DFT results

## Mg5 S4 Se1 in R-3m, #166
derived from r²SCAN and from AFQMC on cohesion (with the RPA's size correction) results
cohesive energy density (CED) by auxiliary-field QMC: 0.2169 eV/Å³